Computed values

bare (0001) face of ruthenium, reaction Ru(chd)(CO)3 → Ru(chd)(CO)2* + CO* (Ru(chd)(CO)3 = tricarbonyl(1,3-cyclohexadiene)ruthenium) at a full inhibitor layer of pyridine (bound by pyridine → pyridine*; 2.5 per nm²), less one molecule per cell,, 1.57 nm² cell, gas at 10 Pa by transition-state theory on optB88-vdW//r2SCAN+rVV10 (remark: not checked against measurements; from a constrained structure, not a true saddle; other bonds change too; with estimated vibrations) → log10 k_r (reverse reaction, k_r in s⁻¹) at 250 °C 7.7, log10 of the reactive sticking coefficient at 250 °C 0.0
bare (110) face of molybdenum, reaction MoOF4 → MoOF3* + F* at a full inhibitor layer of aniline (bound by aniline → C6H6N* + ½ H2; 2.6 per nm²), less one molecule per cell,, 1.54 nm² cell, gas at 10 Pa by transition-state theory on optB88-vdW//r2SCAN+rVV10 (remark: not checked against measurements; from a constrained structure, not a true saddle; its electronic state is in doubt; with estimated vibrations) → log10 k_r (reverse reaction, k_r in s⁻¹) at 400 °C 13.1